According to r²SCAN, NbWTiC3 [P3m1, trigonal] has a volume of 10.6 A^3/atom.
According to WC, a nanosheet of Ga2InTeSe2 has a m_h* (harmonic average over directions) of 0.225 m_0.
At the HSE06 level, AgW4 [I4/m, tetragonal] (remark: without LO-TO splitting) shows a highest optical phonon frequency at Γ of 201 1/cm.
According to HSE06, Co4Ir2MoW [Amm2, orthorhombic] has a calculated bandgap energy of 0.00 eV.